DFT results

GGA-PBEsol gives Cu in Fm-3m (in uniaxial strain normal to (111), lateral lattice held) (remark: not checked against measurements; in r2SCAN an instability sets in before the peak) an ideal strength under uniaxial strain (first maximum of the true stress) of 25.9 GPa and a nominal tensile strain at the stress maximum of 24 %.